## monoclinic Hf7ZrC4S2O2 (Pm)
r2SCAN meta-GGA results
mean separation ⟨d⟩ between zirconium and its 3 closest neighbors: 2.296 Å
mean separation ⟨d⟩ between hafnium and its 3 closest neighbors: 2.256 Å

## monoclinic ordered Hf0.25Zr1.75O (Cm)
r2SCAN meta-GGA results
mean separation ⟨d⟩ between zirconium and its 3 closest neighbors: 2.294 Å
mean separation ⟨d⟩ between hafnium and its 3 closest neighbors: 2.267 Å